La1 Mn1 O6 Sb1 [P312]
functional: r²SCAN+U (on a learned potential's structures, which DFT didn't relax again where its forces were small, with any size correction from that potential's own relaxations)
migration barrier for O by vacancies in all three directions: 2.48 eV

In1 O4 Os1 [P21/c]
functional: r²SCAN (on a learned potential's structures, which DFT didn't relax again where its forces were small, with any size correction from that potential's own relaxations)
migration barrier for O by vacancies in all three directions: 1.96 eV

O3 Pa1 Tl1 [Pm-3m]
functional: r²SCAN (on a learned potential's structures, which DFT didn't relax again where its forces were small, with any size correction from that potential's own relaxations)
migration barrier for O by vacancies in all three directions: 0.83 eV

denningite-type CuMnTe4O10
functional: r²SCAN+U (on a learned potential's structures, which DFT didn't relax again where its forces were small, with any size correction from that potential's own relaxations)
remark: here with no correction for the supercell's size
migration barrier for O by vacancies in all three directions: 0.80 eV

Ca2 O5 Sc2 [C2/m]
functional: r²SCAN (on a learned potential's structures, which DFT didn't relax again where its forces were small, with any size correction from that potential's own relaxations)
migration barrier for O by vacancies in all three directions: 2.43 eV

Cd1 In2 O6 Sn1 [R3]
functional: r²SCAN (on a learned potential's structures, which DFT didn't relax again where its forces were small, with any size correction from that potential's own relaxations)
migration barrier for O by vacancies in all three directions: 1.19 eV

KTO (KTaO3) [Pm-3m]
functional: r²SCAN (on a learned potential's structures, which DFT didn't relax again where its forces were small, with any size correction from that potential's own relaxations)
migration barrier for O by vacancies in all three directions: 0.95 eV

wolframite-type scandium niobate
functional: r²SCAN+rVV10 (on a learned potential's structures, which DFT didn't relax again where its forces were small, with any size correction from that potential's own relaxations)
remark: here with no correction for the supercell's size
migration barrier for O by vacancies in all three directions: 1.41 eV

Hf1 Li2 O6 W1 [R3]
functional: r²SCAN (on a learned potential's structures, which DFT didn't relax again where its forces were small, with any size correction from that potential's own relaxations)
remark: here with no correction for the supercell's size
migration barrier for O by vacancies in all three directions: 1.19 eV

spinel nickel germanate, ion: O, by: vacancy, directions: 3
functional: r²SCAN+U (on a learned potential's structures, which DFT didn't relax again where its forces were small, with any size correction from that potential's own relaxations)
remark: here with no correction for the supercell's size
migration barrier for O by vacancies in all three directions: 1.30 eV

Hf2 Mo1 O6 [P-1]
functional: r²SCAN+U (on a learned potential's structures, which DFT didn't relax again where its forces were small, with any size correction from that potential's own relaxations)
remark: here with no correction for the supercell's size
migration barrier for O by vacancies in all three directions: 1.34 eV

La2CoO4 [P42/ncm], ion: O, by: vacancy, directions: 3
functional: r²SCAN (on a learned potential's structures, which DFT didn't relax again where its forces were small, with any size correction from that potential's own relaxations)
remark: here with no correction for the supercell's size
migration barrier for O by vacancies in all three directions: 1.29 eV

Y2MnSbO7 [Imma]
functional: r²SCAN (on a learned potential's structures, which DFT didn't relax again where its forces were small, with any size correction from that potential's own relaxations)
migration barrier for O by vacancies in all three directions: 1.51 eV

copper chromite (CuCr2O4) [I41/amd]
functional: r²SCAN+U (on a learned potential's structures, which DFT didn't relax again where its forces were small, with any size correction from that potential's own relaxations)
migration barrier for O by vacancies in all three directions: 1.42 eV

pretulite (scandium phosphate), ion: O, by: vacancy, directions: 3
functional: r²SCAN (on a learned potential's structures, which DFT didn't relax again where its forces were small, with any size correction from that potential's own relaxations)
migration barrier for O by vacancies in all three directions: 1.78 eV

orthorhombic LuFeO3 [Pnma]
functional: r²SCAN+U (on a learned potential's structures, which DFT didn't relax again where its forces were small, with any size correction from that potential's own relaxations)
remark: here with no correction for the supercell's size
migration barrier for O by vacancies in all three directions: 0.76 eV

ilmenite-type manganese metagermanate [R-3], ion: O, by: vacancy, directions: 3
functional: r²SCAN+U (on a learned potential's structures, which DFT didn't relax again where its forces were small, with any size correction from that potential's own relaxations)
migration barrier for O by vacancies in all three directions: 2.06 eV